Task: estimate the RPBE result for a 2-atom Re cluster on bare RuAl(110) (unreacted with the surface) (remark: the same calculation in r2SCAN+rVV10 missed its lab check).
Answer: energy of the heaped or upright form relative to the flat-lying form 2.95 eV

Q: What does RPBE give for a 5-atom Pd cluster on bare TiC(100) (unreacted with the surface) (remark: the same calculation in r2SCAN+rVV10 missed its lab check)?
A: The energy of the heaped or upright form relative to the flat-lying form is 0.08 eV.